DFT results

burnt lime, O vacancy (V_O) | r²SCAN with HSE06 band edges (remark: further charges may be stable) | unpaired electrons (charge +2) 0.00 | unpaired electrons (charge +1) 1 | unpaired electrons (charge 0) 0.00
β-salt of tartar, Ba on the K site (Ba_K), site 4e at 0 0.33 0.25 | r²SCAN with HSE06 band edges (remark: further charges may be stable) | unpaired electrons (charge +1) 0.00 | unpaired electrons (charge 0) 1
BaHf(BO3)2 in R-3c, B vacancy | r²SCAN with HSE06 band edges (remark: further charges may be stable) | unpaired electrons (charge +2) 1 | unpaired electrons (charge +1) 0.00 | unpaired electrons (charge -1) 0.00 | unpaired electrons (charge -2) 1 | unpaired electrons (charge -3) 0.00
orthorhombic MgZn2O3 in Imm2, Mg vacancy (V_Mg) | r²SCAN with HSE06 band edges (remark: further charges may be stable) | unpaired electrons (charge +2) 2 | unpaired electrons (charge -1) 1 | unpaired electrons (charge -2) 0.00
monoclinic CaBi2O4 in C2/c, Ni on the Ca site (Ni_Ca), site 8f at 0.21 0.21 0.34 | r²SCAN with HSE06 band edges | unpaired electrons (charge +2) 0.00 | unpaired electrons (charge +1) 1 | unpaired electrons (charge 0) 2
Bi4V2O11 in P-1, Si on V's site | r²SCAN with HSE06 band edges (remark: further charges may be stable) | unpaired electrons (charge 0) 1 | unpaired electrons (charge -1) 0.00
γ-YPS, Si vacancy (V_Si) | r²SCAN with HSE06 band edges | unpaired electrons (charge +2) 0.00 | unpaired electrons (charge +1) 1 | unpaired electrons (charge 0) 0.00 | unpaired electrons (charge -2) 0.00 | unpaired electrons (charge -3) 1 | unpaired electrons (charge -4) 0.00
orthorhombic (pentafluorophenyl)silver(I) in Cmcm, interstitial H atom (H_i) | r²SCAN+rVV10 with HSE06 band edges | unpaired electrons (charge +1) 0.00 | unpaired electrons (charge 0) 1 | unpaired electrons (charge -1) 0.00
Ba2Ga6O11 in Pnnm, C on O's site, site 8h at 0.14 0.95 0.16 | r²SCAN with HSE06 band edges (remark: further charges may be stable) | unpaired electrons (charge +4) 0.00 | unpaired electrons (charge +2) 0.00 | unpaired electrons (charge 0) 2 | unpaired electrons (charge -1) 1 | unpaired electrons (charge -2) 0.00
CaCrO4 in I41/amd, interstitial H | r²SCAN with HSE06 band edges | unpaired electrons (charge +1) 0.00 | unpaired electrons (charge 0) 1
tetragonal BaAl2Te4 in P4/nbm, Al interstitial (Al_i) | r²SCAN+rVV10 with HSE06 band edges (remark: further charges may be stable) | unpaired electrons (charge +2) 1 | unpaired electrons (charge +1) 0.00 | unpaired electrons (charge 0) 1
orthorhombic BaCaO2 in Pnma, Li on the Ca site (Li_Ca) | r²SCAN with HSE06 band edges (remark: further charges may be stable) | unpaired electrons (charge 0) 1 | unpaired electrons (charge -1) 0.00